Computed values

NaAuS2O8 in P2_1/c, free holes by HSE06 + spin-orbit coupling (remark: The holes are so heavy that they may hop rather than move in bands, which the calculation assumes) -> thermopower S with 1e+18 carriers/cm³ at room temperature 733 uV/K, thermopower S with 1e+19 carriers/cm³ at room temperature 535 uV/K, thermopower S with 1e+20 carriers/cm³ at room temperature 340 uV/K, thermopower S with 1e+21 carriers/cm³ at room temperature 158 uV/K
MgY2S4 in Cmc2_1 by r²SCAN (remark: signs depend on the cell's orientation) -> piezoelectric matrix element d15 (strain-charge form) -0.8 pC/N, piezoelectric matrix element d24 (strain-charge form) 0.4 pC/N, piezoelectric matrix element d31 (strain-charge form) -2.2 pC/N, piezoelectric matrix element d32 (strain-charge form) 0.9 pC/N, piezoelectric matrix element d33 (strain-charge form) -0.6 pC/N
ULi2O4 in Pnma, free holes by r²SCAN + spin-orbit coupling -> maximum power factor divided by relaxation time at room temperature 11 ×10¹⁰ W/(m K² s), maximum power factor divided by relaxation time at 600 K 17 ×10¹⁰ W/(m K² s), maximum power factor divided by relaxation time at 900 K 17 ×10¹⁰ W/(m K² s)
Cd2B2O5 in P-1, electron carriers by HSE06 + spin-orbit coupling -> thermopower S with 1e+18 carriers/cm³ at 900 K -533 uV/K, thermopower S with 1e+19 carriers/cm³ at 900 K -336 uV/K, thermopower S with 1e+20 carriers/cm³ at 900 K -155 uV/K
Cd2PCl2 in P2_1/c by r²SCAN -> root-mean-square displacement of chlorine atoms along a at 298 K 0.129 Å, square root of the b-axis mean-square displacement of Cl at 298 K 0.134 Å, square root of the c-axis mean-square displacement (MSD) of Cl at 298 K 0.171 Å
hexagonal Al2CaO4 by r²SCAN -> square root of the c-axis mean-square displacement (MSD) of Ca at 298 K 0.092 Å, Ca RMS displacement ⊥ c at 298 K 0.098 Å, square root of the c-axis mean-square displacement (MSD) of Al at 298 K 0.079 Å, Al RMS displacement ⊥ c at 298 K 0.071 Å, square root of the c-axis mean-square displacement (MSD) of O at 298 K 0.105 Å, O RMS displacement ⊥ c at 298 K 0.093 Å
Dy2O3 in P-3m1 by r²SCAN -> static relative permittivity 19 [lab value: Dy2O3 (Ia-3): static permittivity 14]
CuCeCsS3 in Cmcm, absolute temperature 300 K by r²SCAN+rVV10 -> phonon frequency below which 50% of the heat is carried 51 cm⁻¹, phonon frequency below which 90% of the heat is carried 133 cm⁻¹